Simulation summary

| Compound | Space group | System | Functional | Remark | Result |
|---|---|---|---|---|---|
| SnGe4CSi14 | P1 | - | r²SCAN | - | formation energy 0.1 eV per atom |
| MoSiC2(11-20) surface | R3m | 4.7-Å-thick slab | PBEsol | - | density of states within about 0.2 eV of the Fermi level 0.419 states/eV per atom |
| TaWMo | - | (100) film, about 8 Å thick (on the ordered crystal's own axes), with Nb for the outermost Mo | LDA | - | theoretical band gap 0.0 eV |
| In2GaAsSb2 | Imm2 | - | PBE | doubtful | shear modulus (Hill average) 23.38 GPa; Young's modulus (Hill average) 59.18 GPa; Poisson's ratio (Hill average) 0.265; Vickers hardness (empirical estimate) 3.531 GPa; longitudinal speed of sound in a polycrystal 3.697 km/s; transverse speed of sound in a polycrystal 2.089 km/s |